DFT (r2SCAN) predicts that Nb3BN (R-3) has a volume of 13.2 Å3/atom.
DFT (r2SCAN) gives ReOs2GaGe4 (No. 34) a volume of 15.2 Å3/atom.
hybrid DFT (HSE06) gives La3CI6 (P-1) a calculated band gap Eg of 1.23 eV.
r2SCAN+rVV10 predicts that CsSrAsSe4 (No. 19) has a ρ_calc of 4.43 g/cm3, an energy relative to competing phases of -5 meV/atom and a cohesion energy of 3.50 eV atom⁻¹.